Formula & Space group & Case & Functional & Bulk modulus [GPa] \\
\hline
Ba2PtNiO6 & Fm-3m & - & r²SCAN & 141 \\
cubic Ba$_{2}$NaO$_{6}$Br & Fm-3m, No. 225 & - & MACE-MPA-0 (machine-learned potential) & 71 \\
trigonal Zn$_{2}$TlNaP$_{2}$ & P-3m1, No. 164 & - & GGA-PBEsol & 47 \\
orthorhombic NiCoFeV & Pmmm, No. 47 & - & LDA & 252 \\
tetragonal Pd$_{2}$Co$_{2}$Fe$_{3}$Mn$_{3}$ & P4mm, No. 99 & - & PET-OMat-S (machine-learned potential) & 165 \\
ZrCo2Al & Fm-3m & on the lattice of ZrCo2Ga & r²SCAN & 174 \\
tetragonal Pt$_{5}$Pd$_{4}$Fe$_{4}$ & I4/m, No. 87 & - & EAM (force field) & 236 \\
cubic NiErAs & F-43m, No. 216 & - & PET-OMat-S (machine-learned potential) & 112 \\
tetragonal GaRhZr$_{4}$ & P4/mcc, No. 124 & - & PET-OMat-S (machine-learned potential) & 107 \\
tetragonal La$_{5}$BaS$_{8}$ & I-4, No. 82 & - & r²SCAN & 70 \\
trigonal Ni$_{2}$CoFeMn$_{2}$ & P3m1, No. 156 & - & PET-OMat-S (machine-learned potential) & 139 \\
tetragonal Ag$_{8}$Co & I4/mmm, No. 139 & - & PET-OMat-S (machine-learned potential) & 91 \\